DFT results

CdGeTeO6 [P312]
functional: PBEsol
B0: 130 GPa

tetragonal Y2Si [I4/mcm]
functional: MACE-MPA-0 (machine-learned potential)
B0: 57 GPa

triclinic CsHHfF6 [P1]
functional: HSE12
B0: 5 GPa

monoclinic PbCuSr2Te4 [P2/m]
functional: PET-OMat-S (machine-learned potential)
B0: 31 GPa

monoclinic Al5Cu [C2/m]
functional: PBEsol
B0: 95 GPa

tetragonal Na2Ca2SeTeF2 [P4mm]
functional: SevenNet-0 (machine-learned potential)
B0: 42 GPa

monoclinic GaCuSeTe [Cc]
functional: PBEsol
B0: 63 GPa

orthorhombic Ga4P2AsSb [Pmm2]
functional: PET-MAD-S 1.6 (machine-learned potential)
B0: 65 GPa